compound  case  functional  remark  Sn–In stretching force constant for the nearest In atom [eV/Å²]  Sn–In stretching force constant for the 2nd to 4th nearest In atoms [eV/Å²]
InAs  Sn replacing As, net charge: +1, number of unpaired electrons: 2  r2SCAN  rough, as its electronic state depends on the k-points; the host's gap nearly or wholly closes in this functional; sensitive to a small gap between the defect's levels  6.7  3.8